Simulation summary

formula & symmetry & case & method & remark & energy of formation [eV] \\
\hline
TiYGe & P4/nmm & neutral yttrium self-interstitial ($\mathrm{Y_{i}}$), 24-atom supercell, referenced to the pure elements & DFT-r2SCAN & - & 4.09 \\
AlIn$_{2}$As$_{2}$Sb & P3m1 & neutral arsenic antisite on the antimony site ($\mathrm{As_{Sb}}$), 24-atom supercell, referenced to the pure elements & DFT-r2SCAN & doubtful: it includes the strain energy of another functional's geometry & -0.64 \\
Ti3AlC & Pm-3m & neutral O interstitial, 40-atom cell, from the pure elements & LAK & doubtful: it includes the strain energy of another functional's geometry & -4.22 \\
Na2NiTiO4 & P2/m & neutral Na vacancy (site 1 of 2), 32-atom cell, from the pure elements & vdW-DF-C09 & doubtful: it includes the strain energy of another functional's geometry & 2.37 \\
Si$_{3}$CGe$_{2}$ & P3m1 & neutral carbon vacancy ($\mathrm{V_{C}}$), 24-atom supercell, referenced to the pure elements & DFT-PBEsol & doubtful & -1.36 \\
MgCdZn2O4 & P3m1 & neutral Cd interstitial, 32-atom cell, from the pure elements & DFT-PBE & doubtful: it includes the strain energy of another functional's geometry & 3.60 \\
LiSi$_{2}$N$_{3}$ & Cmc2$_{1}$ & neutral hydrogen in an interstitial position ($\mathrm{H_{i}}$), 36-atom supercell, referenced to the pure elements & r2SCAN+D4 & doubtful: it includes the strain energy of another functional's geometry & 3.18 \\
MoW$_{3}$S$_{2}$Se$_{6}$ & P3m1 & neutral selenium vacancy ($\mathrm{V_{Se}}$) (site 6 of 6), 36-atom supercell, referenced to the pure elements & PET-OMat-S (machine-learned potential) & doubtful: it includes the strain energy of another functional's geometry & 2.67 \\
InGa3Al2N6 & Cm & neutral Al vacancy (site 1 of 2), 36-atom cell, from the pure elements & DFT-PBEsol & - & 9.13 \\
Ga$_{2}$CdLi & P2/m & neutral lithium vacancy ($\mathrm{V_{Li}}$) (site 2 of 2), 24-atom supercell, referenced to the pure elements & DFT-PBE & doubtful: it includes the strain energy of another functional's geometry & 0.76 \\
CuCrS2 & R3m & neutral S-on-Cu antisite, under +3% of biaxial strain in the (0001) plane, 28-atom cell, from the pure elements & DFT-PBEsol & - & 1.29 \\
Cr$_{3}$Ge & Pm$\bar{3}$n & neutral germanium vacancy ($\mathrm{V_{Ge}}$), chromium-rich, 32 atoms/cell & DFT-PBE & doubtful: it includes the strain energy of another functional's geometry & 2.49 \\